| Formula | Symmetry | Case | Method | Remark | Result |
|---|---|---|---|---|---|
| MnP-type nickel monosilicide | - | silicon-vacancy-assisted migration of silicon-site germanium, path: the lowest for long-range travel along one line | DFT (r2SCAN) | a rival form or path lies close; not checked against measurements | lowest principal value of the saddle's elastic dipole less the ground state's orientation average (positive if it expands the crystal) 2.0 eV; middle principal value of the saddle's elastic dipole less the ground state's orientation average (positive if it expands the crystal) 5.3 eV; highest principal value of the saddle's elastic dipole less the ground state's orientation average (positive if it expands the crystal) 9.4 eV |
| slab model of the orthorhombic Pca21 Hf0.5Zr0.5O2 (010) surface (free-standing, 6 cation layers) | - | clean slab, biaxial strain of -1.5%, polar axis along c, alternating Hf/Zr layers | r²SCAN+rVV10 | not checked against measurements; the k-mesh can miss a band edge | electron affinity (from the bulk band edge, mean of both faces) 3.00 eV |
| bond-breaking step CH3CH2I* → CH2CH2I* + hydrogen adatom on ruthenium (0001) with a preadsorbed CH3 density of 5.9 nm⁻² | - | lateral cell area: 1.02 nm² | rev-vdW-DF2 | this method missed its lab check on clean surfaces' barriers; any barrier to entering the layer is left out; the saddle is mainly another motion than the bond's breaking; further bonds break past the saddle; the top lies below the separated reactants or products | energy of the transition state relative to the gas-phase reactant -0.83 eV |
| amorphous In-Ga-O with In:Ga = 1:1 | - | O atom (bonded to 1 In and 2 Ga; to 2 In and 2 Ga without the defect; 2.76 Å from the defect) at an O vacancy holding one H (charge -1; as H on metal; the missing O was bonded to 2 In and 1 Ga; nearest metals Ga at 1.7 Å, In at 2.3 Å, In at 2.4 Å, Ga at 3.1 Å and In at 3.2 Å) | LAK on r²SCAN geometries | such values missed their lab check; a learned potential made the glass; metals trap two of the electrons, and in HSE06 such forms are almost never as stable as charge +1 | quadrupole coupling C_Q of ¹⁷O 4.73 MHz |
| Si(110)–H surface | - | band of the bend of SiH bonded to Ge and two Si (4 modes per cell) at the reacting site before the step H* + H* → H2(g) (at two bonded surface atoms (Si-H and Ge-H)), A_cell = 1.3 nm² | DFT-PBEsol | - | harmonic wavenumber (intensity-weighted mean) 591 cm-1 |
| pristine (001) facet of monoclinic-phase HfO2 | - | ordered monolayer of the alcohol C18H38O (R-OH → RO* + H*, R = octadecyl, H* on a surface anion) | optB88-vdW on rev-vdW-DF2 geometries | not checked against measurements; a small difference, which magnifies errors | reaction energy per added molecule (on going from 2.53 to 3.79 per nm², negative if favourable) -4.2 eV |
| Cu2O(100) with a bridging OH density of 5.6 nm⁻², as a model of the native oxide on Cu | - | reaction O-H* + Ru(PhEt)(Et-chd) → O-Ru(PhEt)(Et-chd·H)* (Ru(PhEt)(Et-chd) = (1-ethyl-1,4-cyclohexadiene)(ethylbenzene)ruthenium), slab cell with a surface area of 1.43 nm² | HSE06-D3(BJ)//r²SCAN+rVV10 | r2SCAN+rVV10 missed its lab check on barriers; a lower path may exist; crowded by its periodic images | activation barrier (from the adsorbed state) 2.04 eV |
| TiO2:Ge (rutile, 1 Ge_Ti in 8 f.u.) | - | film orientation (110), coherent with MoO2 substrate, space group Cm (No. 8), ideal rutile basis with a ≤ b, single domain, temperature 0 K, constant strain | DFT-PBEsol | the same calculation in r2SCAN+rVV10 missed its lab check; for one orientation of the dopants; the cell is polar, so this may be a frozen ferroelectric's response; undoped rutile TiO2 comes out much too soft | lowest principal static permittivity 38.6; middle principal static permittivity 71.2; highest principal static permittivity 80.9 |
| GaSb (gallium antimonide) | F-43m | Te on Sb's site at the antiphase boundary on (110), defect charge of +1 | r²SCAN (VASP) | - | Bader charge of Te (on the site nearest the fault plane) -0.4 e; shortest Te-Ga distance (on the site nearest the fault plane) 2.779 Å; displacement of Te off its site (on the site nearest the fault plane) 0.03 Å; Bader charge of Te (far from the fault) -0.5 e; shortest Te-Ga distance (far from the fault) 2.761 Å; displacement of Te off its site (far from the fault) 0.00 Å |
| gaseous NEt3 | - | name: triethylamine | ωB97X-D3(BJ) | - | shortest C-H bond length 1.101 Å; longest C-H bond length 1.113 Å; C-C bond length 1.524 Å; C-N bond length 1.460 Å |
| β-Si3N4(0001) with 6.0 NH2 and 6.0 NH per nm² | - | band of the Si-N stretch of NH2 bonded to Si (mixed with the motion of the slab's own bonds; one mode per cell) at the reacting site after the step N-MoF5* + NH3 → N-MoF4(NH2)* + HF (earlier: MoF6 binds at N-H and loses F as HF; one surface proton had also moved), 1.5 nm² cell | r²SCAN+rVV10 | such values missed their lab check in r2SCAN+rVV10; the product may have lower forms; less sure, as it couples to atoms that were held | harmonic wavenumber 846 cm-1; harmonic wavenumber with D in place of H 805 cm-1 |
| bond scission of adsorbed COOH that gives COH* and O* on rhodium (211) | - | - | optB88-vdW//rev-vdW-DF2 | the same calculation in rev-vdW-DF2 missed its lab check | activation barrier from the adsorbed reactant 1.41 eV |
| a free-standing (100) film of 3 cation layers cut from rutile (P42/mnm) TiO2 | - | bare | r²SCAN+rVV10 | not checked against measurements | mean bond length in cation layer 1 (counted from the surface, mean of both faces) 1.895 Å; mean bond length in cation layer 2 (counted from the surface, mean of both faces) 1.943 Å |
| aluminum-doped monoclinic Hf0.5Zr0.5O2, S.G. P21/c, 6.25% cation-site doping, O-site vacancies 1.56% compensating and 1.56% uncompensated | - | relaxed lattice parameters and positions (zero stress), one Hf15Zr15Al2O62 SQS, no configurational averaging | HSE06 on r²SCAN+rVV10 geometries | not checked against measurements | energy relative to the polar Pca21 phase -40.6 meV per formula unit |
| the reaction HCN* → CN* + H* on Al/Co-terminated CoAl(110) | - | - | harmonic transition-state theory on rev-vdW-DF2 | this method missed its lab check on barriers | log10 of the forward rate constant in s⁻¹ (200 °C) 4.6; log10 of the forward rate constant in s⁻¹ (300 °C) 6.2; log10 of the forward rate constant in s⁻¹ (400 °C) 7.4; log10 of the backward rate constant in s⁻¹ (300 °C, per site at unit coverages) 4.3; log10 of the reaction probability per collision from the gas (300 °C) 0.0 |
| isolated neutral I–Hf atom pair | - | μ < 0 if Hf is δ−, lowest-energy electronic solution found | scalar-relativistic r²SCAN | - | dipole moment (0.4 Å apart) 0.96 D; dipole moment (0.45 Å apart) 3.52 D; dipole moment (0.5 Å apart) 7.96 D; dipole moment (0.6 Å apart) 1.27 D; dipole moment (0.7 Å apart) 0.02 D; dipole moment (0.8 Å apart) -0.74 D |
| zinc-doped wurtzite BeO (33.3% of cation sites) | - | relaxed lattice parameters and positions (zero stress), one Be32Zn16O48 SQS, no configurational averaging | DFT (LDA) | not checked against measurements | electromechanical coupling kt² 2.0 % |
| an adlayer of SiH on Ir(111) | - | 1.03 nm² cell | rev-vdW-DF2 | lies above a mixture of thinner and denser layers in rev-vdW-DF2 | work function (11.6 per nm²) 3.92 eV; mean Bader charge per adsorbate (11.6 per nm²) 0.92 e; work function (13.6 per nm²) 4.19 eV; mean Bader charge per adsorbate (13.6 per nm²) 0.75 e |
| amorphous InGaZnO4 | - | O atom (bonded to 1 In, 1 Ga and 2 Zn; 2.94 Å from the defect) at interstitial H (charge -1; as H on metal; nearest metals In at 2.1 Å, In at 2.1 Å, Zn at 2.7 Å, Ga at 2.7 Å and In at 2.7 Å) | DFT (r2SCAN) | such values missed their lab check; a learned potential made the glass; usually not the lowest form at this charge; the sign means little, as η is near 1 | quadrupole coupling C_Q of ¹⁷O 1.46 MHz; field-gradient asymmetry η 0.95 |
| isolated neutral Cl–Lu atom pair | - | most stable electronic state found | scalar-relativistic r²SCAN | - | highest occupied orbital energy (0.7 Å apart) -3.62 eV; highest occupied orbital energy (0.8 Å apart) -2.79 eV; highest occupied orbital energy (0.9 Å apart) -3.35 eV; highest occupied orbital energy (1 Å apart) -4.00 eV; highest occupied orbital energy (1.1 Å apart) -3.71 eV; highest occupied orbital energy (1.2 Å apart) -3.79 eV |
| H substituting for one Ir atom at a depth of 0.3 Å in Al/Ir-terminated IrAl(110) | - | H sits at the side of the vacancy, whose formation is included | RPBE on rescaled rev-vdW-DF2 geometries | the same calculation in rev-vdW-DF2 missed its lab check on pure metals | substitution energy (H taken from gaseous ½ H2, Ir returned to solid Ir) 0.96 eV; segregation energy (from the like site 4.4 Å deep, negative if this site is favored) -0.98 eV |
| NiAl (nickel monoaluminide) | Pm-3m | P trapped at a vacancy of Ni, P coordinated by 8 Al and 6 Ni | DFT (r2SCAN) | - | shortest P-Al distance 2.55 Å; shortest P-Ni distance 2.89 Å; distance of P from the nearest ideal Ni site (a vacated one) 0.00 Å |
| CHNH2_ads → CHNH_ads + H_ads on aluminum-terminated theta-phase CuAl2(001) | - | - | optB88-vdW//rev-vdW-DF2 | not checked against measurements | reaction energy (each species adsorbed separately) 0.32 eV |
| amorphous In-Ga-Zn-O (In:Ga:Zn = 2:1:2) | - | Zn atom (neighbours O at 1.95, 1.99, 2.00 and 2.05 Å; H at 1.69 Å; nearest metal Zn at 2.96 Å; 1.69 Å from the defect) at interstitial H (charge 0; as H on metal; nearest metals Zn at 1.7 Å, In at 2.0 Å, Zn at 3.1 Å, In at 3.2 Å and Ga at 3.3 Å) | LAK on r²SCAN geometries | a learned potential made the glass; the structure isn't a minimum in HSE06; this form is never the stable one in HSE06 | net s spin on the atom (in its PAW sphere) -0.013 electrons; net p spin on the atom (in its PAW sphere) -0.015 electrons; net d spin on the atom (in its PAW sphere) 0.117 electrons |